Computed values

- Ga2In (I4/mmm, No. 139), +2% [100] uniaxial strain: HSEsol (remark: doubtful: differences from other cells or methods may come from unequal k-meshes, smearings or other settings) average volume per atom 20.2 Å^3/atom
- AlRbP (C2/m, No. 12), +0.8% [010] uniaxial strain: GGA-PBEsol effective mass of electrons 0.43 m_e
- Sc6In2CN (P4/mmm), +1.5% shear strain between [110] and [001]: r²SCAN D(E) averaged from about 0.2 eV below to about 0.2 eV above E_F 0.370 states/eV per atom, energy relative to the unstrained structure 1.145 meV/atom, shearing stress 1.338 GPa
- AlAg2Ti (P4/mmm, No. 123): HISS polycrystalline shear wave velocity 2.163 km/s, Debye temperature from elastic wave velocities 282.0 K
- PtAu4Mg4 (I4/mmm): EAM (force field) (remark: doubtful: it relaxed to a cell whose proportions differ from the given one's by over 8%) incompressibility 88 GPa
- Rh3IrTi4As4 (P-43m, No. 215): GGA-PBEsol calculated energy band gap 0.83 eV
- ordered InTe0.5Se0.5 (P-6m2, No. 187), ordering with P-6m2 symmetry, 0% of pairs unlike: rev-vdW-DF2 formation enthalpy -0.37 eV atom⁻¹
- V5Nb (P-3m1, No. 164): HSE (remark: doubtful: it includes the strain energy of another functional's geometry) formation enthalpy 0.04 eV atom⁻¹